Computed values

Crystal & Symmetry & System & Method & Remark & Result & observed \\
\hline
trigonal AlBPSb & P3m1, trigonal & pressurized to 12 GPa & GGA-PBEsol & - & direction-averaged hole mass m$_{h}$ (harmonic mean) 0.312 m_0 & - \\
HfSiC2 & P3m1 & - & GLLB-SC & - & direction-averaged hole mass m$_{h}$ (harmonic mean) 1.997 m_0 & - \\
tetragonal In$_{2}$BP$_{3}$ & I-4m2, tetragonal & - & GGA-PBE & doubtful: the gap is so narrow that the bands may be inverted & direction-averaged hole mass m$_{h}$ (harmonic mean) 0.140 m_0 & - \\
Cd3ZnS4 & P-4m2 & - & r2SCAN+D3(BJ) & - & direction-averaged hole mass m$_{h}$ (harmonic mean) 0.364 m_0 & - \\
wurtzite ZnSe & P6$_{3}$mc, hexagonal & pressurized to 1 GPa & GGA-PBE & - & direction-averaged hole mass m$_{h}$ (harmonic mean) 0.266 m_0 & ZnSe (F-43m) at ambient pressure: hole mass 0.6 m_e (density-of-states) \\
gamma-CuI & - & - & r2SCAN+D3(BJ) & - & direction-averaged hole mass m$_{h}$ (harmonic mean) 0.460 m_0 & hole mass 1.4 m_e (γ) \\
ScAlN2 & P-4m2 & -0.75% biaxial strain in the (100) plane & GGA-PBE & - & direction-averaged hole mass m$_{h}$ (harmonic mean) 1.946 m_0; elastic strain energy 1.413 meV atom⁻¹; average of the two in-plane principal stresses (tension taken as positive) -2.405 GPa & - \\
tetragonal TiSiC$_{2}$ & P-4m2, tetragonal & under biaxial strain of +2% in the (110) plane, other dimensions fixed & rSCAN & - & direction-averaged hole mass m$_{h}$ (harmonic mean) 1.263 m_0; elastic strain energy 11.54 meV atom⁻¹; average of the two in-plane principal stresses (tension taken as positive) 7.827 GPa & - \\
InP & - & [001] axis strained by -2.25%, remaining dimensions unchanged & GLLB-SC & - & direction-averaged hole mass m$_{h}$ (harmonic mean) 0.186 m_0 & unstrained InP (F-43m): hole mass 0.56 m_e (300 K) \\
InAl2PAs2 & P3m1 & on the lattice of GaAl2PAs2 & GGA-PBEsol & - & direction-averaged hole mass m$_{h}$ (harmonic mean) 0.230 m_0 & - \\
zinc-blende CdSe & - & under biaxial strain of +1% in the (001) plane, other dimensions fixed & GGA-PBEsol & - & direction-averaged hole mass m$_{h}$ (harmonic mean) 0.125 m_0; elastic strain energy 1.588 meV atom⁻¹; average of the two in-plane principal stresses (tension taken as positive) 1.040 GPa & unstrained CdSe (P63mc): hole mass 0.6 m_e \\
hexagonal CuBr & P6$_{3}$mc, hexagonal & constrained to the CuCl lattice & TPSS & - & direction-averaged hole mass m$_{h}$ (harmonic mean) 0.548 m_0 & unstrained CuBr (F-43m): hole mass 1.4 m_e \\
tetragonal MgK$_{2}$I$_{4}$ & I4/mmm, tetragonal & - & optB88-vdW & - & direction-averaged hole mass m$_{h}$ (harmonic mean) 1.171 m_0; c$_{11}$ 36.79 GPa; c$_{12}$ 8.90 GPa; c$_{13}$ 12.57 GPa; c$_{33}$ 35.51 GPa & - \\
zinc-blende ZnS & - & - & PBEsol+D3(BJ) & - & direction-averaged hole mass m$_{h}$ (harmonic mean) 0.342 m_0 & hole mass 0.59 m_e (zincblende, 300 K) \\
LiF & Fm-3m & +1% uniaxial strain along [001] & GGA-PBEsol & doubtful & direction-averaged hole mass m$_{h}$ (harmonic mean) 2.252 m_0 & - \\
rhombohedral ZnGeN$_{2}$ & R-3m, rhombohedral & ε$_{biax}$ = -2.4% in the (0001) plane & GGA-PBEsol & doubtful & direction-averaged hole mass m$_{h}$ (harmonic mean) 0.609 m_0 & - \\